Computed values

* ordered In₀.₅Ga₀.₅O, cadmium on the indium site (Cd_In) in a sheet, 11.1% Cd: PBEsol+D3(BJ) (remark: doubtful: the moment doesn't fit the electron count, so bands are partly filled on this k-mesh) net spin magnetisation per cell 0.500 Bohr magnetons, maximum atom-resolved spin moment 0.093 Bohr magnetons